Crystal  Space group  Case  Theory  Remark  Result  measured
rhombohedral ordered SnGe$_{0.5}$Si$_{1.5}$N$_4$  R3m  -  LDA  -  theoretical maximum gap around the Fermi energy 1.551 eV; theoretical energy separation between the highest filled and lowest empty states 1.551 eV  -
Cd5Zn3SSe7  R3m  neutral Se vacancy (site 2 of 7), 48-atom cell  r2SCAN  -  theoretical maximum gap around the Fermi energy 1.205 eV; theoretical energy separation between the highest filled and lowest empty states 1.205 eV  -
trigonal Zr$_2$SnPtSe$_8$  P3m1  neutral interstitial Se (Se$_\text{i}$), calculated in a cell of 36 atoms  HSE06+D3(BJ)  -  theoretical maximum gap around the Fermi energy 0.363 eV; theoretical energy separation between the highest filled and lowest empty states 0.363 eV  -
trigonal BaOsTeO$_6$  P312  neutral Ne interstitial (Ne$_\text{i}$), calculated in a cell of 27 atoms  HSE03  doubtful  theoretical maximum gap around the Fermi energy 0.988 eV  -
rhombohedral LuBiO$_3$  R3c  substitutional Sb impurity at the Bi site (Sb$_\text{Bi}$), x_Sb = 25%  HSE06  -  theoretical maximum gap around the Fermi energy 4.374 eV; theoretical energy separation between the highest filled and lowest empty states 4.374 eV  -
RhTe6Cl3  R-3c  S substituting for Cl, 1 in 12  DD-RSH-CAM  -  theoretical maximum gap around the Fermi energy 1.308 eV; largest atomic spin magnetic moment 0.069 μB  -
Ba2LaRuO6  R-3  neutral Co interstitial, 30-atom cell  HSE06  not the ground state  theoretical maximum gap around the Fermi energy 1.279 eV; theoretical energy separation between the highest filled and lowest empty states 0.000 eV; total spin magnetic moment of the cell 8 μB; largest atomic spin magnetic moment 1.609 μB  -
triclinic silicon(IV) oxide  P-1  substitutional Pb impurity at the Si site (Pb$_\text{Si}$) (site 2 of 2), substitution level 1/12  HSE06  -  theoretical maximum gap around the Fermi energy 4.590 eV; theoretical energy separation between the highest filled and lowest empty states 4.590 eV  undoped SiO2 (quartz, P3121): band gap = 9.0 eV (approximate)
trigonal Ba$_2$Zn$_2$O$_2$SeTe  P3m1  -  HSE06  -  theoretical maximum gap around the Fermi energy 1.939 eV; theoretical energy separation between the highest filled and lowest empty states 1.939 eV  -
orthorhombic MgHN  Ama2  substitutional C impurity at the N site (C$_\text{N}$), substitution level 1/16  GW (G0W0@r2SCAN)  doubtful  theoretical maximum gap around the Fermi energy 2.427 eV  -
zircon-type yttrium vanadate  -  substitutional Ir impurity at the vanadium site (Ir$_\text{V}$), substitution level 1/6  HSE06  -  theoretical maximum gap around the Fermi energy 2.127 eV; theoretical energy separation between the highest filled and lowest empty states 2.127 eV  undoped YVO4 (I41/amd): band gap = 3.8 eV
tetragonal ordered Mg$_{0.25}$Cd$_{0.5}$Hg$_{0.25}$Te  I-4  substitutional As impurity at the Te site (As$_\text{Te}$), substitution level 1/16  HSE06  doubtful: the cells may be in different spin or electronic states, so their differences needn't come from the stated change  theoretical maximum gap around the Fermi energy 1.200 eV  -
monoclinic LaZnF$_5$  C2/c  -  HSE06  -  theoretical maximum gap around the Fermi energy 7.563 eV; theoretical energy separation between the highest filled and lowest empty states 7.563 eV  -
MoSeTe  -  Bi substituting for Te in a sheet, 1 in 12  HSE06  -  theoretical maximum gap around the Fermi energy 0.865 eV; total spin magnetic moment of the cell 1 μB; largest atomic spin magnetic moment 0.433 μB  -
NaLiSn2Br6  R3  Bi substituting for Sn (site 1 of 2), 1 in 6  HSE06  doubtful: the run may have ended in a false, metastable or unconverged electronic or spin state  theoretical maximum gap around the Fermi energy 2.013 eV; theoretical energy separation between the highest filled and lowest empty states 0.475 eV  -
rhombohedral KAlC$_2$O$_6$  R-3  substitutional N impurity at the O site (N$_\text{O}$), x_N = 4.17%  HSE03  -  theoretical maximum gap around the Fermi energy 3.538 eV; theoretical energy separation between the highest filled and lowest empty states 3.538 eV; total spin magnetic moment of the cell 1 μB; largest atomic spin magnetic moment 0.461 μB  -
stannite-type Cu$_2$HgGeS$_4$  -  substitutional Te impurity at the Ge site (Te$_\text{Ge}$), substitution level 1/4  r2SCAN  -  theoretical maximum gap around the Fermi energy 0.489 eV; theoretical energy separation between the highest filled and lowest empty states 0.489 eV  undoped Cu2HgGeS4 (high-temperature orthorhombic, Pmn21): band gap = 1.6 eV
monoclinic ordered In$_{0.5}$Al$_{0.5}$As$_{0.5}$Sb$_{0.5}$  Cm  neutral vacant In site (Vac$_\text{In}$) (next to 3 As and 1 Sb), calculated in a cell of 32 atoms  BEEF-vdW  -  theoretical maximum gap around the Fermi energy 0.260 eV; theoretical energy separation between the highest filled and lowest empty states 0.000 eV  -
orthorhombic Na$_2$Ga$_2$GeS$_6$  Fdd2  -  PBEsol+D3(BJ)  -  theoretical maximum gap around the Fermi energy 2.748 eV; theoretical energy separation between the highest filled and lowest empty states 2.748 eV  band gap = 3.29 eV (orthorhombic)
monoclinic nickel phosphorus triselenide  C2/m  substitutional Si impurity at the P site (Si$_\text{P}$), substitution level 1/6  HISS  not the ground state  theoretical maximum gap around the Fermi energy 1.840 eV; theoretical energy separation between the highest filled and lowest empty states 0.000 eV; total spin magnetic moment of the cell 11 μB; largest atomic spin magnetic moment 1.523 μB  undoped NiPSe3 (C2/m): optical gap = 1.2 eV
orthorhombic Ca$_2$Bi$_2$O$_7$  Imma  substitutional Sb impurity at the Bi site (Sb$_\text{Bi}$) (site 1 of 2), substitution level 1/8  AM05  -  theoretical maximum gap around the Fermi energy 0.607 eV; theoretical energy separation between the highest filled and lowest empty states 0.607 eV  -
trigonal ordered ZnSe$_{0.5}$Te$_{0.5}$  P3m1  substitutional Sb impurity at the Te site (Sb$_\text{Te}$) (site 3 of 4), substitution level 1/12  r2SCAN  doubtful: the moment doesn't fit the electron count, so bands are partly filled on this k-mesh  theoretical maximum gap around the Fermi energy 0.560 eV; theoretical energy separation between the highest filled and lowest empty states 0.000 eV  undoped ZnSe0.5Te0.5 (alloy, F-43m): band gap = 2.12 eV
cubic LiCa$_4$B$_3$N$_6$  Im-3m  -  DD-RSH-CAM  -  theoretical maximum gap around the Fermi energy 4.054 eV; theoretical energy separation between the highest filled and lowest empty states 4.054 eV  -
YLi2RbCl6  #148  neutral Y interstitial, periodic cell with 40 atoms  DD-r2SCANH  -  theoretical maximum gap around the Fermi energy 5.419 eV; theoretical energy separation between the highest filled and lowest empty states 2.864 eV; total spin magnetic moment of the cell 1 μB; largest atomic spin magnetic moment 0.402 μB  -